Formula, Symmetry, Case, Method, Remark, Result, experiment
tetragonal KHF₂, I4/mcm, "biaxial ε∥ = -2.4%, (110) plane", LDA, -, wavenumber of the lowest-lying optical phonon at the Brillouin zone centre (negative if imaginary) 99.27 cm-1; average ε∞ 2.053; zero-frequency electronic refractive index (directional average) 1.433, "unstrained KHF2 (I4/mcm): refractive index = 1.342 (single crystal, at 589 nm, along c)"
orthorhombic Hf₃Ni₂Si₃, Cmcm, -, PW91, doubtful: it includes the strain energy of another functional's geometry, formation energy per atom -0.85 eV/atom, -
hexagonal SbB₅N₆, P6̄m2, -, r²SCAN+rVV10, -, average DOS within approximately ±0.4 eV of the Fermi level 0.149 states/eV per atom, -
YTi2Sn2Sb, P4mm, at 2 GPa, AM05, -, average DOS within approximately ±0.2 eV of the Fermi level 0.907 states/eV per atom, -
cubic Ni₂InSn, Fm3̄m, -, optB88-vdW, -, formation energy per atom 0.05 eV/atom, -
tetragonal LiLaBi₂O₇, I4̄m2, under +3.6% shear between [100] and [001], PBE, doubtful, average DOS within approximately ±0.4 eV of the Fermi level 0.164 states/eV per atom, -
monoclinic SnGe₁₀Si, Pm, under +0.75% shear between [001] and [010], PET-OMAD-S (machine-learned potential), -, strain energy 0.145 meV/atom; shear stress component 0.248 GPa, -
monoclinic GeSi₂N₄, P2₁/m, -, PBE, -, average volume per atom 11.4 Å3/atom, -
orthorhombic VWN₂, Pmm2, -, PBEsol, -, compression modulus 378 GPa, -
orthorhombic AsTaF₈, Cmmm, -, PET-OMat-S+D3(BJ) (machine-learned potential), -, average volume per atom 15.2 Å3/atom, -
HfS2, P63mc, -, LDA, -, calculated minimum direct energy gap 1.653 eV, -
trigonal Ge₂Sb₂Te₅, -, -, rev-vdW-DF2, doubtful: the gap is so narrow that the bands may be inverted, CBM effective mass 0.11 m0, -
orthorhombic PtCu₅, Cmmm, +2% axial strain along [001] at fixed cross-section, MEAM (force field), -, strain energy 2.795 meV/atom; uniaxial stress σ (positive in tension) 3.542 GPa, -
monoclinic AgTiV₂O₆, Cm, -, PBEsol, -, average volume per atom 13.4 Å3/atom, -
orthorhombic Mg₃Cd₂Zn₃S₈, Cmm2, -, PBE+D3(BJ), -, CBM effective mass 0.20 m0, -
infinite-layer CaCoO₂, P4/mmm, -, rigid-ion Morse (force field), doubtful: it relaxed to a cell whose proportions differ from the given one's by over 8%, average volume per atom 12.2 Å3/atom, -